With LDA, we obtain for Zr substituting for Ca in SrCaSi4 (I-4m2) (1 in 5) (remark: doubtful: it includes the strain energy of another functional's geometry) an energy of substitution of 0.74 eV.